First-principles data

Formula	Symmetry	Functional	Result
Sr3TeO6	R-3	r²SCAN	static k value 14.0
In2SeS2	I41md	r2SCAN+rVV10	calculated Eg^dir 2.11 eV